Calculated properties

Formula & Space group & Case & Theory & HSE06 refractive index at 193 nm & HSE06 birefringence at 193 nm \\
\hline
CsSi$_8$H & P2$_1$/m & wavelength: 193 & HSE & 1.26 & 0.181 \\
KLaPt$_2$O$_6$ & Pmn2$_1$ & wavelength: 193 & HSE & 1.47 & 0.193 \\
PbSc$_2$S$_4$ & Pnma & wavelength: 193 & HSE & 1.82 & 0.084 \\
galenobismutite (PbBi$_2$S$_4$) & - & wavelength: 193 & HSE & 1.28 & 0.246 \\
δ-tantalum oxynitride & - & wavelength: 193 & HSE & 2.12 & 0.114 \\
yttrium chromate(VI) & C222 & wavelength: 193 & HSE & 2.03 & 0.264 \\
Al$_4$GeSiTe$_2$ & I-42m & wavelength: 193 & HSE & 1.34 & 0.118 \\
hafnium oxysulfide & P2$_1$3 & wavelength: 193 & HSE & 3.01 & 0.000 \\
SrTi$_3$O$_7$ & P2$_1$/m & wavelength: 193 & HSE & 2.48 & 0.424 \\